Computed values

a shorted capacitor of polar (Pca21) Hf0.5Zr0.5O2 (001) between Ti-ended TiN(111) electrodes, 8 cation planes thick, ordered alloy, rock-salt TiN strained to fit the film, abrupt single-domain model, polarization counted from cubic fluorite, with Mo in place of the metal of the electrode's first plane at its top interface, polarized away from the top interface, at the interface that the polarization points toward
functional: r²SCAN+rVV10
remark: not checked against measurements; the film became distorted at an interface; the film reconstructed here
distance between the film's outermost cation plane and the first electrode plane: 2.64 Å
intralayer buckling of the electrode's 1st layer: 0.22 Å
Bader charge per unit area of the electrode half nearer the interface: 5.62 e/nm²
average Bader charge of the film's outermost O atoms: -1.41 e
greatest out-of-plane protrusion of the film's O atoms past its interfacial cation layer: 1.57 Å

a shorted capacitor of monoclinic (P21/c) Hf0.5Zr0.5O2 (001) between Ir(110) electrodes, 8 cation planes thick, ordered alloy, clamped to the polar phase's lattice, twofold axis a along the polar phase's long axis, fcc Ir strained to fit the film, abrupt single-domain model, at the wider of its two interfaces
functional: r²SCAN+rVV10
remark: not checked against measurements
distance between the film's outermost cation plane and the first electrode plane: 2.65 Å
intralayer buckling of the electrode's 1st layer: 0.27 Å
Bader charge per unit area of the electrode half nearer the interface: -0.32 e/nm²
average Bader charge of the film's outermost O atoms: -1.17 e
greatest out-of-plane protrusion of the film's O atoms past its interfacial cation layer: 1.08 Å

polar Pca2_1 ZrO₂(111) slab between the (0001) faces of two ruthenium electrodes shorted together, 6 cation planes thick, hcp Ru strained to fit the film, abrupt single-domain model, polarization counted from cubic fluorite, with 1/2 H added for each outermost cation at its top interface, polarized away from the top interface, at the interface that the polarization points away from
functional: r²SCAN+rVV10
remark: not checked against measurements
distance between the film's outermost cation plane and the first electrode plane: 3.02 Å
intralayer buckling of the electrode's 1st layer: 0.15 Å
Bader charge per unit area of the electrode half nearer the interface: 2.38 e/nm²
average Bader charge of the film's outermost H atoms: -0.30 e
average Bader charge of the film's outermost O atoms: -1.24 e
greatest out-of-plane protrusion of the film's H atoms past its interfacial cation layer: 1.62 Å

wurtzite Al₀.₆₇Sc₀.₃₃N(0001) film sandwiched between two Pt(111) electrodes under short-circuit boundary conditions, 8 cation planes thick, ordered alloy with zigzag chains of the rarer cation, fcc Pt strained to fit the film, single domain, with 1/3 F added for each outermost cation at its top interface, polarized toward the top interface, at the interface that the polarization points toward
functional: r²SCAN+rVV10
remark: not checked against measurements; the film reconstructed here
distance between the film's outermost cation plane and the first electrode plane: 2.26 Å
intralayer buckling of the electrode's 1st layer: 0.44 Å
Bader charge per unit area of the electrode half nearer the interface: -4.81 e/nm²
average Bader charge of the film's outermost F atoms: -0.89 e
average Bader charge of the film's outermost N atoms: -1.92 e
greatest out-of-plane protrusion of the film's F atoms past its interfacial cation layer: -1.00 Å

a shorted capacitor of polar (Pca21) Hf0.5Zr0.5O2 (001) between Si-ended CoSi2(001) electrodes, 8 cation planes thick, ordered alloy, fluorite-type CoSi2 strained to fit the film, abrupt single-domain model, polarization counted from cubic fluorite, with 1/2 O added and 1/2 H added for each outermost cation at its top interface, polarized away from the top interface, at the interface that the polarization points toward
functional: r²SCAN+rVV10
remark: not checked against measurements; the electrode is strained by up to 5.1%; an electrode reconstructed
distance between the film's outermost cation plane and the first electrode plane: 2.34 Å
intralayer buckling of the electrode's 1st layer: 0.08 Å
Bader charge per unit area of the electrode half nearer the interface: 2.04 e/nm²
average Bader charge of the film's outermost O atoms: -1.49 e
greatest out-of-plane protrusion of the film's O atoms past its interfacial cation layer: 0.66 Å

FE Hf₀.₅Zr₀.₅O₂(111) (Pca2_1) between (111)-oriented platinum plates with no voltage across them, 6 cation planes thick, ordered alloy, fcc Pt strained to fit the film, abrupt single-domain model, polarization counted from cubic fluorite, with Y in place of all the outermost cations and 1/2 O removed for each outermost cation at its top interface, polarized toward the top interface, at the interface that the polarization points away from
functional: r²SCAN+rVV10
remark: not checked against measurements; an electrode reconstructed
distance between the film's outermost cation plane and the first electrode plane: 3.03 Å
intralayer buckling of the electrode's 1st layer: 0.15 Å
Bader charge per unit area of the electrode half nearer the interface: 0.51 e/nm²
average Bader charge of the film's outermost O atoms: -1.21 e
greatest out-of-plane protrusion of the film's O atoms past its interfacial cation layer: 1.09 Å

FE HfO₂(111) (Pca2_1) between (111)-oriented nickel plates with no voltage across them, 6 cation planes thick, fcc Ni strained to fit the film, abrupt single-domain model, polarization counted from cubic fluorite, at the interface that the polarization points away from
functional: r²SCAN+rVV10
remark: not checked against measurements
distance between the film's outermost cation plane and the first electrode plane: 2.75 Å
intralayer buckling of the electrode's 1st layer: 0.42 Å
Bader charge per unit area of the electrode half nearer the interface: 1.32 e/nm²
mean magnetic moment in the electrode's first plane: 0.74 μB
average Bader charge of the film's outermost O atoms: -1.26 e
greatest out-of-plane protrusion of the film's O atoms past its interfacial cation layer: 1.26 Å

a shorted capacitor of wurtzite AlN (0001) between Pt(111) electrodes, 8 cation planes thick, fcc Pt strained to fit the film, abrupt single-domain model, with 1/3 N removed for each outermost cation at its top interface, polarized toward the top interface, at the interface that the polarization points away from
functional: r²SCAN+rVV10
remark: not checked against measurements; an electrode reconstructed
distance between the film's outermost cation plane and the first electrode plane: 2.62 Å
intralayer buckling of the electrode's 1st layer: 0.34 Å
Bader charge per unit area of the electrode half nearer the interface: 1.04 e/nm²
average Bader charge of the film's outermost N atoms: -1.96 e
greatest out-of-plane protrusion of the film's N atoms past its interfacial cation layer: 0.50 Å